r²SCAN+rVV10 gives Fm-3m Al(111) on P21/c HfO2(10-1), fit 2 a minimum atom–atom distance between film and substrate of 1.80 angstrom and an interface dipole of 0.734 eV.
r²SCAN+rVV10 gives a ScAl<sub>3</sub>(100) (Pm-3m)/HfO<sub>2</sub>(111) (P2<sub>1</sub>/c) junction a minimum atom–atom distance between film and substrate of 1.97 angstrom and an interface dipole of -0.00708 eV.
r²SCAN+rVV10 gives a CdTe(111)A (F-43m)/LaBr<sub>3</sub>(10-10) (P6<sub>3</sub>/m) junction, fit 2 a minimum atom–atom distance between film and substrate of 3.03 angstrom.
r²SCAN+rVV10 predicts that a HfSiS(001) (P4/nmm)/CsH(100) (Fm-3m) junction has a minimum atom–atom distance between film and substrate of 3.59 angstrom and an interface dipole of 1.57 eV.
r²SCAN+rVV10 predicts that P63/mmc AuSn(10-10) on P-1 HfZrO4(110) [baddeleyite (110)] has a minimum atom–atom distance between film and substrate of 2.16 angstrom and an interface dipole of 0.691 eV.
r²SCAN+rVV10 gives P63/mmc NiSb(10-11) on Fm-3m NaCl(100), fit 2 a minimum atom–atom distance between film and substrate of 2.35 angstrom and an interface dipole of 1.30 eV.
r²SCAN+rVV10 predicts that Pm-3n Nb3Ge(100) on P63mc BeO(10-10) has a minimum atom–atom distance between film and substrate of 2.17 angstrom and an interface dipole of 0.309 eV.
r²SCAN+rVV10 gives a Pt(111) (Fm-3m)/Li<sub>2</sub>O(111) (Fm-3m) junction a minimum atom–atom distance between film and substrate of 2.60 angstrom and an interface dipole of 2.16 eV.
r²SCAN+rVV10 predicts that a W(110) (Im-3m)/BAs(111)A (F-43m) junction, fit 4 has a minimum atom–atom distance between film and substrate of 2.17 angstrom and an interface dipole of 1.25 eV.
r²SCAN+rVV10 predicts that a BaO(100) (Fm-3m)/Ge(100) (Fd-3m) junction has a minimum atom–atom distance between film and substrate of 1.98 angstrom and an interface dipole of -3.67 eV.
r²SCAN+rVV10 predicts that Fm-3m Ag(100) on P21/c HfO2(11-1) has a minimum atom–atom distance between film and substrate of 2.20 angstrom and an interface dipole of 0.373 eV.
r²SCAN+rVV10 predicts that a Ta<sub>2</sub>C(0001) (P-3m1)/GaN(0001)A (P6<sub>3</sub>mc) junction, fit 2 has a minimum atom–atom distance between film and substrate of 2.07 angstrom and an interface dipole of -0.327 eV.
r²SCAN+rVV10 gives a BP(110) (F-43m)/SiC(100) (F-43m) junction, fit 2 a minimum atom–atom distance between film and substrate of 1.58 angstrom and an interface dipole of -0.623 eV.
r²SCAN+rVV10 gives Pm-3m PrCd(100) on Fm-3m NaCl(100) a minimum atom–atom distance between film and substrate of 2.95 angstrom and an interface dipole of 1.27 eV.
r²SCAN+rVV10 predicts that a Ga(001) (Cmce)/ZnS(110) (F-43m) junction has a minimum atom–atom distance between film and substrate of 2.37 angstrom and an interface dipole of -0.653 eV.
r²SCAN+rVV10 predicts that a Na(110) (Im-3m)/GaSb(110) (F-43m) junction has a minimum atom–atom distance between film and substrate of 2.93 angstrom and an interface dipole of -1.73 eV.